compound; space group; system; functional; remark; result
indium zinc oxide (amorphous, 2 In per 1 Zn); -; "O atom (bonded to 4 In; 3.54 Å from the defect) at an O vacancy (charge 0; the missing O was bonded to 4 In; nearest metals In at 1.7 Å, In at 2.4 Å, In at 2.5 Å, In at 2.8 Å and Zn at 3.7 Å)"; HSE06 on r²SCAN geometries; "such values missed their lab check; a learned potential made the glass; includes a lasting rearrangement of the glass"; ¹⁷O quadrupole coupling C_Q (eQV_zz/h) -2.69 MHz
Ir(EtCp)(chd) adsorbed on Ir(100); -; chd: 1,3-cyclohexadiene; detailed balance with unit sticking on r²SCAN+rVV10//rev-vdW-DF2; "the same calculation in rev-vdW-DF2 missed its lab check on binding energies; an adsorbed state has a lower form, perhaps behind a barrier"; "log₁₀ of the desorption rate coefficient in s⁻¹ at 200 °C -2.9; log₁₀ of the desorption rate coefficient in s⁻¹ at 300 °C 0.7; log₁₀ of the desorption rate coefficient in s⁻¹ at 400 °C 3.2"
β-Ga2O3; -; defect pair of carbon at the oxygen position and beryllium at the gallium position, charge +1, at a 4-fold site of Ga, 4-fold site of Ga and a 3-fold site of O, C1 symmetry, local vibrational mode: the 3rd highest of 3, shared by the defect's Be and C; r2SCAN; -; "KE(defect Be)/KE(mode) 0.59; KE(defect C)/KE(mode) 0.20; mode kinetic energy fraction on O at 1.55 Å from the defect's Be 0.12; mode kinetic energy fraction on O at 1.51 Å from the defect's Be 0.05"
ZnTe; F-43m; Cl on Te's site next to P on Te's site, charge 0, Cs symmetry, local vibrational mode: the 6th highest of 9, mostly of atoms other than the defect's P and Cl, in a phonon gap; r2SCAN; its lab check passed, but had no case like this; "harmonic frequency ω 150 cm^-1; harmonic wavenumber with ³⁷Cl in place of ³⁵Cl at the defect's Cl 150 cm^-1"
three-coordinate Ge site (all three neighbors Si) close to the interface in SiO2-covered unstrained Si0.75Ge0.25(001); -; 0.5 Å into the Si0.75Ge0.25 from interface 2, total charge +1, reaction: Ge-H + H in a bond of the channel → bare Ge + H2; HSE06; "one path at one site in one model; may include a change elsewhere in the stack; the reactants have a lower arrangement; this method missed its lab check"; "forward reaction barrier 1.44 eV; energy change of the reaction (products minus reactants) 0.77 eV"
Si(100)-(2×1):H,OH with one of each on every dimer and all OH along the same edge of the row; -; "C atom (in a molecule with no bond to the surface; bonded to 3 H and N; one of 2 alike) of intact adsorbed 1,3-dimethylimidazol-2-ylidene, coverage 0.85 per nm²"; HSE06 ΔSCF on r²SCAN+rVV10 geometries; "the surface is metastable, as it has a lower form; at best metastable, as a reacted form is lower"; C 1s binding energy (referenced to the vacuum level of the adsorbate-free surface, calibrated to one measured line) 291.51 eV
TiN(111) with a full NH adlayer extending the nitrogen sublattice; -; N atom (bonded to 2 H, and to Ti of the surface) of intact adsorbed NH2, coverage 1.08 per nm²; RPBE ΔSCF on r²SCAN+rVV10 geometries; "its lab check passed, but had no case like this; an idealized termination; at best metastable, as a reacted form is lower; a bond of the surface opens; the hole is probably overscreened in this small cell"; "binding energy of the N 1s photoemission line (zero at the Fermi level, calibrated using one measured line) 398.63 eV; N 1s CLS relative to the substrate component 1.41 eV"
HfSiO4; I41/amd; Zn on Hf's site, net spin 1 μB at charge +1 and 0 μB at charge 0; HSE06; "the same atoms are lower as another defect; such energies were too low in their lab check"; "photon energy of vertical emission on electron capture at charge +1, if radiative 5.33 eV; vertical photoionisation energy for hole release from charge state +1 1.91 eV"
COOH surface species on C54-TiSi2(131) with Si and Ti in the outermost layer (axis lengths a < b < c); -; -; optB88-vdW//rev-vdW-DF2; the same calculation in rev-vdW-DF2 missed its lab check; formation energy referenced to gas-phase H2O, CH4 and H2 0.54 eV
indium gallium oxide (amorphous, 1 In per 5 Ga); -; "Ga atom (bonded to 5 O; 2.99 Å from the defect) at an O vacancy with two H 4.2 and 7.2 Å away (charge +2; as one H on metal and a hydroxyl; the missing O was bonded to 3 Ga; the metals nearest to the vacant site are Ga at 1.9 Å, Ga at 2.2 Å, Ga at 2.3 Å, Ga at 3.0 Å and Ga at 3.0 Å)"; r2SCAN; "such values missed their lab check; a learned potential made the glass"; "⁷¹Ga quadrupolar coupling constant C_Q -7.6 MHz; asymmetry η_Q of the quadrupole coupling tensor 0.41"
bimolecular gas-phase exchange ScBr3 + GeH4 → ScHBr2 + GeH3Br; -; -; ωB97X-D3(BJ); -; "r_Sc–H (new bond in product 1) 1.78 Å; Mayer bond order of the first product's new scandium–hydrogen bond 0.97; Hirshfeld charge of Sc in the first product 0.65 e; Ge-Br distance (new bond, second product) 2.30 Å; second-product Mayer bond order for the newly created Ge–Br bond 1.01; Ge Hirshfeld charge (product 2) 0.30 e"
the gas-phase dissociative electron attachment e⁻ + LaCp2Br → LaCp2 + Br⁻; -; -; r²SCAN-D4//ωB97X-D3(BJ); not checked against measurements; thermochemical threshold at 0 K 1.38 eV
β-Si3N4(0001) with 6.0 F and 6.0 NH per nm²; -; "etch step (*N)2SiF2 + CF4(g) → (*N)SiF3 + *N(CF3) (CF4 breaking the Si-N back bond; once the site has reacted with 1 HF; the site also has a dative bond to *NH2), 1.50 nm² cell"; r²SCAN+rVV10; -; "change in zero-point energy from the adsorbed reactant to the transition state -0.03 eV; ZPE correction to the transition-state energy relative to the separated reactants -0.02 eV; vibrational zero-point correction to ΔE_ads of the unreacted molecule 0.02 eV; zero-point vibrational energy (ZPVE) contribution to the reaction energy from isolated reactants to product 0.04 eV"
Ni_5 adsorbed on TMS-functionalized α-cristobalite SiO2(101) (2.4 O-TMS and 2.4 OH groups per nm²); -; lowest form found, unreacted with the surface; PBEsol; "the same calculation in r2SCAN+rVV10 missed its lab check; may include a change of the surface itself; an atom lies within the surface; rests on an intact structure that is metastable against reacting with the surface"; "formation energy per atom with respect to bulk metal 2.27 eV; per-atom atomization energy of the supported cluster, to free atoms and the bare surface 3.19 eV; energy cost of dividing into two surface-bound clusters with 3 and 2 atoms 2.73 eV"
thermal ALD of RuAl on Al-terminated RuAl(100) from RuCl4, then Al(CH3CH(CH2)CH3)3; -; doses: 10 Pa for 2 s then 100 Pa for 10 s, with 5 s purges; a mean-field microkinetic model on rev-vdW-DF2 (worse than guessing on published processes); "this model missed its lab check; growth from the precursor alone may be false; no growth of RuAl; that may be false, as this functional puts deposition too far uphill; the co-reactant alone keeps depositing its own metal"; "net areal density of Al atoms added per cycle at 100 °C 0.00 atoms/nm²; net areal density of Ru atoms added per cycle at 100 °C 0.00 atoms/nm²; net areal density of Al atoms added per cycle at 200 °C 0.00 atoms/nm²; net areal density of Ru atoms added per cycle at 200 °C 0.014 atoms/nm²"
hexagonal La2O3; -; defect pair of zirconium at the lanthanum position and silicon at the lanthanum position, charge +2; r2SCAN; such values missed their lab check; "O 1s XPS binding energy shift from the pristine host (initial-state approximation, one atom 0.9 Å away from the defect center) 0.94 eV; O 1s XPS binding energy shift from the pristine host (initial-state approximation, one atom 2.1 Å away from the defect center) 0.46 eV; average change in oxygen 1s binding energy from its perfect-crystal value for 2 atoms 2.6 Å from the defect center (initial-state approximation) 0.44 eV; average initial-state O 1s core-level shift (CLS, binding-energy scale) from pristine bulk for 2 atoms in the shell 2.9 Å from the defect center, lower in value of the shell's 2 environments 0.49 eV; initial-state O 1s core-level binding energy shift relative to the pristine crystal, averaged over 2 atoms at 2.9 Å from the defect center (higher value of 2 inequivalent site types at that distance) 0.72 eV; O 1s XPS binding energy shift from the pristine host (initial-state approximation, one atom 3.8 Å away from the defect center) 0.73 eV"
inward migration of atomic boron at the (100) surface of copper; -; 1.7 B atoms/nm², from its most stable site up to 2.15 Å deep to that 2.15 to 4.3 Å deep; rev-vdW-DF2; "not checked against measurements; a host atom moved far off its site; metastable, as a structure with a displaced host atom lies lower; a whole plane shifted sideways, so it may depend on the slab's size"; "overall classical barrier height (ZPE excluded) 0.84 eV; zero-point vibrational energy (ZPVE) correction to the barrier height -0.01 eV; prefactor of the rate constant at 300 °C 5.7e+12 s⁻¹"
reaction Ni(iPr-dad)2* → Ni(iPr-dad)* + iPr-dad* on Ni/Si-terminated NiSi(111) precovered with 2.6 H per nm²; -; 1.54 nm² cell, iPr-dad: 1,4-diisopropyl-1,4-diazabutadiene; RPBE//rev-vdW-DF2; "the layer rearranges into a higher form than its reference, and a lower one may exist; the clean surface's value is doubtful; DFT didn't follow the whole path; the saddle is mainly another motion than the bond's breaking; it binds differently on the clean surface"; change in transition-state energy from the clean surface, with both energies relative to the gas 1.08 eV
Ge dangling bond with three O back-bonds plus an added H atom near the interface between GeO2 and Ge(110); -; 2.0 Å into the amorphous GeO2 from interface 2; r2SCAN; "one site in one model; a lower structure may be missing; not checked against measurements"; ΔE_rxn for passivation (ref. molecular H2, E_F at Ge midgap, neg. = exothermic) -1.07 eV
indium zinc oxide (amorphous, 5 In per 1 Zn); -; "Zn atom (neighbours O at 1.91, 1.97, 1.97 and 2.01 Å; nearest metal In at 3.01 Å), defect-free, quenched sample 5"; LAK ΔSCF on r²SCAN geometries; "not checked against measurements; a learned potential made the glass"; ΔBE(Zn 2p) relative to the Zn mean in the defect-free film -0.19 eV
hydroxylated monoclinic HfO2(001) surface (7.6 bridging OH/nm²); -; N atom (bonded to N) of intact adsorbed N2O, coverage 0.95 per nm²; r²SCAN+rVV10; -; "d_N-N 1.12 Å; Δz above the uppermost heavy atom of the adsorbate-free surface 2.6 Å"
wurtzite ZnO with 8.33% Cd on the cation sublattice; -; (0001) film at -3% biaxial strain, one quasi-random Zn44Cd4O48 cell; r²SCAN+rVV10; -; "mean in-plane Born effective charge of Zn (plane normal to c) 2.06 e; mean Born dynamical charge of Zn along [0001] or [001] (c axis) 2.20 e; mean in-plane Born effective charge of Cd (plane normal to c) 2.16 e; mean Born dynamical charge of Cd along [0001] or [001] (c axis) 2.31 e; mean in-plane Born effective charge of O (plane normal to c) -2.07 e; mean Born dynamical charge of O along [0001] or [001] (c axis) -2.21 e"
ScAl7N8; Cm; interstitial W, an ordered alloy, with the pure elements as reservoirs; HSE06; "a lower state may be missing; a hybrid suits this metal reservoir poorly; not checked against measurements"; ΔE_f(q = -2) with the Fermi energy at the VBM 19.35 eV
ZB GaAs; -; molybdenum at the gallium position, charge -1; r2SCAN; "such values missed their lab check; one k-point can split like atoms by about 0.3 eV"; average change in arsenic 3d binding energy from its perfect-crystal value for 4 atoms 2.4 Å from the defect center (initial-state approximation) -0.54 eV
HfZrO4 (hafnium zirconium oxide); Pc, No. 7; defect pair of scandium at the hafnium position and carbon at the oxygen position, polar orthorhombic phase, Hf and Zr in alternate (001) planes, charge -1, on the O site with 2 Hf at 2.04 to 2.13 Å and 1 Zr at 2.17 Å, atom: Sc with 6 O at 2.07 to 2.27 Å and 1 C at 2.20 Å, part of the defect; r2SCAN; -; ground-state partial charge on scandium from Bader analysis 2.01 e
Ta4N5 (tantalum nitride); I4/m, No. 87; tin at the tantalum position; r2SCAN; -; "Bader charge on Sn 2.25 e; local magnetic moment on Sn 0 μ_B; V_rel 5.0 Å3; closest Sn-N contact 2.13 Å"
gaseous MoCpMe; -; name: (cyclopentadienyl)(methyl)molybdenum; binary-encounter-Bethe (BEB) theory on G0W0 levels//ωB97X-D3(BJ); not checked against measurements; "ionization rate constant K_iz for Maxwellian electrons at T_e = 2 eV 2.3e-15 m³/s; ionization rate constant K_iz for Maxwellian electrons at T_e = 3 eV 1.1e-14 m³/s; ionization rate constant K_iz for Maxwellian electrons at T_e = 5 eV 5e-14 m³/s; ionization rate constant K_iz for Maxwellian electrons at T_e = 10 eV 2e-13 m³/s"
a shorted capacitor of polar (Pca21) Hf0.5Zr0.5O2 (001) between Si-ended CoSi2(001) electrodes; -; 8 cation planes thick, ordered alloy, fluorite-type CoSi2 strained to fit the film, abrupt single-domain model, polarization counted from cubic fluorite, with 1/2 O removed and 1/2 F added for each outermost cation at its top interface, polarized toward the top interface; PBEsol on r²SCAN+rVV10 geometries; "the same calculation in HSE06 missed its lab check; the electrode is strained by up to 5.1%"; "Schottky barrier for electrons Φ_Bn (P away from the contact) 1.35 eV; electron injection barrier at the electrode to which the polarization points 1.58 eV; hole barrier Φ_h at the interface with negative bound polarization charge 2.68 eV; Φ_p (P pointing toward the interface) 2.44 eV"
alpha-Al2O3; R-3c; As on Al's site, net spin 1 μB at charge -1 and 0 μB at charge -2; HISS; such values missed their lab check; "photon energy of vertical emission on electron capture at charge -1, if radiative 0.86 eV; vertical excitation energy from the defect level to the CBM, initial charge state -2 4.24 eV; vertical luminescence energy for valence-band hole capture, initial defect charge -2 5.20 eV; vertical photoionisation energy for hole release from charge state -1 8.58 eV"
monoclinic (P21/c) ZrO2 with Sc on 6.25% of the cation sites and Cl on 3.12% of the anion sites; -; stress-free, one quasi-random Zr30Sc2O62Cl2 cell; HSE06 on r²SCAN+rVV10 geometries; not checked against measurements; calculated band gap (counting any defect levels) 5.23 eV
GeSe2 in non-crystalline form; -; one Xe atom, at one cell's bottleneck, centred 2.23 Å from the nearest atom of the undisturbed glass, closest contact Xe to Se 3.33 Å; rev-vdW-DF2 on r²SCAN+rVV10 geometries; "not checked against measurements; a learned potential made the glass; what the saddle joins is unconfirmed; counted from a lower form of the glass; the top is approximate, as no saddle converged"; "permeation barrier (highest point on the lowest-barrier path through the glass, relative to the free gas) 1.51 eV; activation energy for diffusion, from the most stable site to the top of the easiest path through the glass 1.68 eV"
Ru(10-11) with one Ru atom 4.4 Å below the surface replaced by Sb; -; -; rev-vdW-DF2; -; "Sb height above the topmost atoms of the clean surface -4.34 Å; distance of Sb from the ideal lattice position 0.04 Å; minimum Sb–Ru interatomic distance 2.70 Å; Bader charge on Sb 0.48 e; maximum host-atom displacement 0.13 Å"